Within PBEsol ΔSCF on r2SCAN+rVV10 geometries, a surface Ni atom (bonded to 6 Si, and to Nb of the adsorbate; 1.3 Å below the adsorbate-free surface's top heavy atom; one of 2 alike) beside reacted NbCl5 (split into Cl3Nb (on Ni and Si), Cl (on Si) and Cl (on Ni and Si)) on bare, unpassivated NiSi(010) (space group No. 62, Pnma setting, b shortest) (adsorption density 0.89 nm⁻²) (remark: its lab check passed, but had no case like this; the thin slab distorts; the surface is metastable, as it has a lower form; its calibration, in a metal, may not carry over; other products may be lower) is found to have a Ni 2p3/2 BE (vs. E_F, one-point calibration to experiment) of 853.10 eV.